DFT results

compound & space group & system & theory & remark & result \\
\hline
cubic BAs & F-43m & Al on B's site & DD-RSH-CAM & - & shortest Al–As bond length, q = 0 2.28 Å; Al off-site displacement, q = 0 0.01 Å \\
zinc-blende GaAs & F-43m & interstitial Al & r2SCAN meta-GGA & the guest may have taken a host atom's site & shortest Al–As bond length, q = +1 2.41 Å \\